1. amorphous HfO2 with 6.7×10¹⁴ OH/cm², reaction Hf(NMe2)4 → HfC8H24N4(H)* (in which the surface's O-H bond parts, with what it took from the surface in brackets; Hf(NMe2)4 = tetrakis(dimethylamido)hafnium) at a full inhibitor layer of ethanol (bound by EtOH + OH* → C2H5O* + H2O; 5.9 per nm²), surface cell area 1.19 nm², p = 10 Pa: transition-state theory on optB88-vdW//r2SCAN+rVV10 (remark: not checked against measurements; one patch of a glass that a learned potential made; with estimated vibrations) decadic logarithm of the rate coefficient in s⁻¹ for reaction out of the adsorbed state at 250 °C -13.2
2. amorphous Al2O3 with 7.2 OH per nm², reaction [C5H7O2]* + Mo(NtBu)2(NMe2)2 → NMe2* + [C5H7O2]Mo(NtBu)2(NMe2) (Mo(NtBu)2(NMe2)2 = bis(tert-butylimido)bis(dimethylamido)molybdenum) at a full inhibitor layer of acetylacetone (enol) (bound by Hacac + OH* → C5H7O2* + H2O; 3.6 per nm²), 1.11 nm² cell, gas at 10 Pa: transition-state theory on optB88-vdW//r2SCAN+rVV10 (remark: not checked against measurements; a lower path may exist; crowded by its periodic images; from a constrained structure, not a true saddle; one patch of a glass that a learned potential made; the slab has a lower form; with estimated vibrations) decadic logarithm of the rate coefficient in s⁻¹ for reaction out of the adsorbed state at 250 °C -50.0
3. bare TiN(100), reaction [C6H6N]* + RuCp2 → C5H5* + [C6H6N]Ru(C5H5) (RuCp2 = bis(cyclopentadienyl)ruthenium) at a full inhibitor layer of aniline (bound by aniline → C6H6N* + ½ H2; 4.5 per nm²), 1.78 nm² cell, gas at 10 Pa: transition-state theory on optB88-vdW//r2SCAN+rVV10 (remark: not checked against measurements; from a constrained structure, not a true saddle; its electronic state is in doubt; with estimated vibrations) decadic logarithm of the rate coefficient in s⁻¹ for reaction out of the adsorbed state at 250 °C -34.2
4. NH2/OH/NH-terminated amorphous Si2N2O (1.7, 3.4 and 3.4 groups/nm², respectively), reaction N-H* + MoCl5 → N-MoCl4* + HCl at a full inhibitor layer of (dimethylamino)trimethylsilane (bound by SiMe3(NMe2) + H* → SiC3H9* + C2H7N; 2.5 per nm²), less one molecule per cell,, surface cell area 1.18 nm², p = 10 Pa: transition-state theory on HSE06-D3(BJ)//r2SCAN+rVV10 (remark: not checked against measurements; its edge-sharing tetrahedra may be unusually reactive; its electronic state is in doubt; one patch of a glass that a learned potential made; the slab has a lower form; with estimated vibrations) decadic logarithm of the rate coefficient in s⁻¹ for reaction out of the adsorbed state at 400 °C 5.1
5. Ru(0001) with 1 ML of H in fcc hollow sites, reaction HfCp(NMe2)3 → Hf(C5H5)(NMe2)2* + NMe2* (HfCp(NMe2)3 = (cyclopentadienyl)tris(dimethylamido)hafnium), surface cell area 1.01 nm², p = 10 Pa: transition-state theory on optB88-vdW//r2SCAN+rVV10 (remark: r2SCAN+rVV10 missed its lab check on sticking probabilities; a lower path may exist; a lower, reacted state exists; another reaction may be faster; crowded by its periodic images; with estimated vibrations) decadic logarithm of the rate coefficient in s⁻¹ for reaction out of the adsorbed state at 250 °C -6.1
6. Cu2O(100) with 5.6 bridging OH/nm² (model of native copper oxide), reaction O-H* + Ru(cymene)(chd) → O-Ru(chd)(cymene·H)* (Ru(cymene)(chd) = (1,3-cyclohexadiene)(p-cymene)ruthenium), surface cell area 1.43 nm², p = 10 Pa: transition-state theory on HSE06-D3(BJ)//r2SCAN+rVV10 (remark: r2SCAN+rVV10 missed its lab check on sticking probabilities; a lower path may exist; crowded by its periodic images; with estimated vibrations) decadic logarithm of the rate coefficient in s⁻¹ for reaction out of the adsorbed state at 250 °C -9.7
7. amorphous WO3, OH coverage 4.1 nm⁻² (native WOx model), reaction [C4H9O3P]H* + Ru(EtCp)2 → [C4H9O3P]Ru(EtCp)* + EtCpH (Ru(EtCp)2 = bis(ethylcyclopentadienyl)ruthenium) at a full inhibitor layer of butylphosphonic acid (bound by BuPO3H2 + OH* → PC4H10O3* + H2O; 1.4 per nm²), surface cell area 1.46 nm², p = 10 Pa: transition-state theory on HSE06-D3(BJ)//r2SCAN+rVV10 (remark: not checked against measurements; its electronic state is in doubt; may be too low, as electrons probably enter the slab's coarsely sampled conduction band; one patch of a glass that a learned potential made; with estimated vibrations) decadic logarithm of the rate coefficient in s⁻¹ for reaction out of the adsorbed state at 250 °C -16.0
8. clean W(110) surface, reaction [C8H20NSi]* + HfCl4 → Cl* + [C8H20NSi]HfCl3* at a full inhibitor layer of butyl(dimethylamino)dimethylsilane (bound by SiMe2(nBu)(NMe2) → SiC8H20N* + ½ H2; 2.0 per nm²), surface cell area 1.48 nm², p = 10 Pa: transition-state theory on rev-vdW-DF2//r2SCAN+rVV10 (remark: not checked against measurements; from a constrained structure, not a true saddle; with estimated vibrations) decadic logarithm of the rate coefficient in s⁻¹ for reaction out of the adsorbed state at 250 °C 0.7
9. Cl-terminated α-cristobalite SiO2(101) (4.9 Cl/nm²), reaction aniline → NHPh* + H* (by N-H scission, opening one of the surface's Si-O bonds), surface cell area 1.63 nm², p = 10 Pa: transition-state theory on HSE06-D3(BJ)//r2SCAN+rVV10 (remark: r2SCAN+rVV10 missed its lab check on sticking probabilities; with estimated vibrations) decadic logarithm of the rate coefficient in s⁻¹ for reaction out of the adsorbed state at 250 °C -6.1
10. amorphous TiO2 with 4.1×10¹⁴ OH/cm², reaction O-H* + Ru(tmm)(CO)3 → O-Ru(CO)3(tmm·H)* (Ru(tmm)(CO)3 = tricarbonyl(trimethylenemethane)ruthenium) at a full inhibitor layer of trimethoxy(propyl)silane (bound by Si(nPr)(OMe)3 + H* → SiC5H13O2* + CH4O; 2.0 per nm²), surface cell area 1.46 nm², p = 10 Pa: transition-state theory on ωB97M-V//r2SCAN+rVV10 (remark: not checked against measurements; one patch of a glass that a learned potential made; with estimated vibrations) decadic logarithm of the rate coefficient in s⁻¹ for reaction out of the adsorbed state at 250 °C -7.2
11. bare Mo(110), reaction [C5H4N]* + Ru(EtCp)2 → EtCp* + [C5H4N]Ru(EtCp)* (Ru(EtCp)2 = bis(ethylcyclopentadienyl)ruthenium) at a full inhibitor layer of pyridine (bound by pyridine → C5H4N* + ½ H2; 4.6 per nm²), 1.54 nm² cell, gas at 10 Pa: transition-state theory on optB88-vdW//r2SCAN+rVV10 (remark: not checked against measurements; from a constrained structure, not a true saddle; with estimated vibrations) decadic logarithm of the rate coefficient in s⁻¹ for reaction out of the adsorbed state at 250 °C -45.7
12. amorphous InGaZnO4 with 6.9×10¹⁴ OH/cm², reaction MoO2Cl2 → MoO2Cl* + Cl* at a full inhibitor layer of butanethiol (bound by BuSH + OH* → C4H9S* + H2O; 5.2 per nm²), surface cell area 1.16 nm², p = 10 Pa: transition-state theory on rev-vdW-DF2//r2SCAN+rVV10 (remark: not checked against measurements; an unconfirmed saddle; one patch of a glass that a learned potential made; the slab has a lower form; with estimated vibrations) decadic logarithm of the rate coefficient in s⁻¹ for reaction out of the adsorbed state at 400 °C 6.3
13. bare (001) face of TiSi2 in the C54 structure (Strukturbericht notation), reaction HfCp2Cl2 → Hf(C5H5)Cl2* + C5H5* (with further changes of bonds; HfCp2Cl2 = dichlorobis(cyclopentadienyl)hafnium), surface cell area 1.57 nm², p = 10 Pa: transition-state theory on optB88-vdW//r2SCAN+rVV10 (remark: r2SCAN+rVV10 missed its lab check on sticking probabilities; a higher saddle may lie on the way; other bonds change too; the adsorbed molecule has a nearly broken bond; the saddle may be that of another motion; the slab has a lower form) decadic logarithm of the rate coefficient in s⁻¹ for reaction out of the adsorbed state at 250 °C 12.7
14. non-crystalline Si3N4 with 4.3 surface NH2 and 4.3 surface NH per square nanometer, reaction [C5H7O2]* + Ru(EtCp)(NC4H4) → EtCp* + [C5H7O2]Ru(NC4H4) (Ru(EtCp)(NC4H4) = (ethylcyclopentadienyl)(pyrrolyl)ruthenium) at a full inhibitor layer of acetylacetone (enol) (bound by Hacac + NH2* → C5H7O2* + NH3; 3.4 per nm²), surface cell area 1.16 nm², p = 10 Pa: transition-state theory on optB88-vdW//r2SCAN+rVV10 (remark: not checked against measurements; from a constrained structure, not a true saddle; its edge-sharing tetrahedra may be unusually reactive; one patch of a glass that a learned potential made; the slab has a lower form; with estimated vibrations) decadic logarithm of the rate coefficient in s⁻¹ for reaction out of the adsorbed state at 250 °C -56.9
15. Si(100)-(2×1), with one H on each dimer atom, reaction Si-H* + aniline → Si-NHPh* + H2, 1.18 nm² cell, gas at 10 Pa: transition-state theory on rev-vdW-DF2//r2SCAN+rVV10 (remark: this method missed its lab check on sticking probabilities; a lower path may exist; with estimated vibrations) decadic logarithm of the rate coefficient in s⁻¹ for reaction out of the adsorbed state at 250 °C -4.2
16. bare Co(0001), reaction HfCl4 → HfCl3* + Cl* at a full inhibitor layer of acetylacetone (enol) (bound by Hacac → C5H7O2* + ½ H2; 2.7 per nm²), less one molecule per cell,, 1.47 nm² cell, gas at 10 Pa: transition-state theory on optB88-vdW//r2SCAN+rVV10 (remark: not checked against measurements; from a constrained structure, not a true saddle; with estimated vibrations) decadic logarithm of the rate coefficient in s⁻¹ for reaction out of the adsorbed state at 250 °C 8.2
17. m-ZrO2(-111) hydroxylated with 4.5 bridging OH nm⁻², reaction [C5H13O2Si]* + HfCl4 → Cl* + [C5H13O2Si]HfCl3* at a full inhibitor layer of trimethoxy(propyl)silane (bound by Si(nPr)(OMe)3 + H* → SiC5H13O2* + CH4O; 2.3 per nm²), surface cell area 1.33 nm², p = 10 Pa: transition-state theory on ωB97M-V//r2SCAN+rVV10 (remark: not checked against measurements; from a constrained structure, not a true saddle; the constraint may raise the top; with estimated vibrations) decadic logarithm of the rate coefficient in s⁻¹ for reaction out of the adsorbed state at 250 °C 2.3
18. amorphous Ta2O5 with 4.7 OH per nm², reaction MoOF4 → MoOF3* + F*, 1.27 nm² cell, gas at 10 Pa: transition-state theory on optB88-vdW//r2SCAN+rVV10 (remark: r2SCAN+rVV10 missed its lab check on sticking probabilities; includes a surface proton's move; one patch of a glass that a learned potential made; the slab has a lower form; with estimated vibrations) decadic logarithm of the rate coefficient in s⁻¹ for reaction out of the adsorbed state at 250 °C 6.2